* orthorhombic Sc₃GeS₂ (Immm, No. 71): PET-OMat-S (machine-learned potential) bulk modulus 90 GPa
* monoclinic Al₃Ag₈ (C2/m, No. 12): PBEsol bulk modulus 119 GPa
* orthorhombic Ag₃CuCs₄O₄ (Fmm2, No. 42): PBEsol bulk modulus 25 GPa
* orthorhombic Sc₃Se (Cmcm, No. 63): r2SCAN bulk modulus 72 GPa
* orthorhombic ordered La₂AsTe₀.₅S₀.₅ (Imma, No. 74): PET-OMAD-S (machine-learned potential) bulk modulus 70 GPa
* orthorhombic V₃C (Pnma, No. 62): SevenNet-0 (machine-learned potential) bulk modulus 237 GPa
* cubic Co₃NbC₄ (Pm-3m, No. 221): PBEsol bulk modulus 307 GPa
* orthorhombic ordered Mo₀.₅W₁.₅Ru₅Cu (Imm2, No. 44): PET-OMAD-S (machine-learned potential) bulk modulus 292 GPa